Simulation summary

Ag1 W5(100) (Cmmm), thickness t = 9.1 Å / PBEsol / work function: 5.00 eV
P2 Sc1 Ti2 Zr1(100) (I4mm), thickness t = 7.3 Å / HSE06 / work function: 3.59 eV
Au2 Cu1 Sn4(001) (C2/m), thickness t = 17.6 Å / PBEsol / work function: 4.39 eV
C2 Hf1 N1 Ti2(110) (I4mm), thickness t = 6.6 Å / r2SCAN / work function: 3.49 eV
Al2 Cu1 Mg1 Pd2 Y3(010) (Amm2), thickness t = 12.3 Å / r2SCAN / work function: 2.93 eV
Co2 Ni3(101) (I4/mmm), thickness t = 9.7 Å / r2SCAN / work function: 4.44 eV
Ni1 S6 Ti3(11-20) (R-3), thickness t = 11.5 Å / vdW-DF2 / work function: 5.77 eV
LaCu2Zn4 (I4/mmm), (101) surface, 4.0 Å film / HSE06 / work function: 4.20 eV
C2 Fe2 La1(010) (Fddd), thickness t = 8.5 Å / r2SCAN / work function: 3.16 eV
Bi1 Ga1 Zn1(110) (F-43m), thickness t = 4.6 Å / rev-vdW-DF2 (remark: doubtful) / work function: 4.11 eV
Mg5 Rh6 Si1(010) (Cmmm), thickness t = 19.3 Å / r2SCAN / work function: 4.16 eV
Fe10Si (C2/m), (100) surface, 5.0 Å film / r2SCAN / work function: 4.01 eV
Ag1 Ru5 Sc6(001) (Immm), thickness t = 6.7 Å / vdW-DF2 / work function: 4.48 eV
Rb2RhF6 (P-3m1), (11-20) surface, 8.8 Å film / WC / work function: 5.75 eV
Hf2 In3 Zr1(010) (Cmmm), thickness t = 19.7 Å / optB88-vdW / work function: 4.13 eV
Al6 Co5 Fe1(010) (Cmmm), thickness t = 6.0 Å / PBEsol / work function: 4.89 eV
LuHCl, O substituting for H in a sheet, 1 in 8 / HSE06 (remark: doubtful) / work function: 3.82 eV
Ga4 Rh5 Ta1(110) (P4/mmm), thickness t = 8.3 Å / HSE06 / work function: 4.69 eV
PtSn2 (P21/c), (010) surface, 6.6 Å film / r2SCAN / work function: 4.28 eV
In1 Pt2 Sc3(101) (P4/mmm), thickness t = 12.6 Å / HSE06 / work function: 3.76 eV
Pt1 Rh1 Sc1 Y1(110) (P4mm), thickness t = 9.4 Å / r²SCAN+SOC / work function: 3.62 eV
C2 Hf4 In1 Zn1(11-20) (P-6m2), thickness t = 8.2 Å / HSE06 / work function: 3.22 eV
Co1 O1(10-10) (P63mc), thickness t = 9.3 Å / PBEsol (remark: not the ground state) / work function: 5.58 eV [measured: Co1 O1 (Fm-3m): work function = 4.6 eV (photoemission spectroscopy)]
Cu2 Sc2 Sn1(110) (Cmmm), thickness t = 15.8 Å / PBEsol / work function: 3.38 eV
ordered CuS0.5Te0.5 (P4mm), 2D sheet, 2L / r²SCAN+D3(BJ) (remark: doubtful) / work function: 6.37 eV
Sr1 Zn2, (10-11)-oriented film, thickness of about 14 Å, with substitution of the outermost Sr by Ca / PBEsol / work function: 2.96 eV
Hf2Au3Cu (P4mm), (110) surface, 7.4 Å film / HSE06 / work function: 4.46 eV
Co2 Sc1 Ti1(110) (Fm-3m), thickness t = 4.3 Å / r2SCAN (remark: doubtful) / work function: 3.69 eV
Ir5 Rh1(110) (Amm2), thickness t = 4.6 Å / HSE06 / work function: 5.28 eV
Mn2 Ta3 W1(110) (P4/mmm), thickness t = 8.7 Å / SOGGA / work function: 4.71 eV
Ta8 Zn1, (110)-oriented film, thickness of about 14 Å, with substitution of the outermost Ta by Nb / vdW-DF3-opt2 / work function: 4.84 eV
Ge1 La1 N1 Pd1(100) (P4/nmm), thickness t = 5.9 Å / PBEsol / work function: 3.12 eV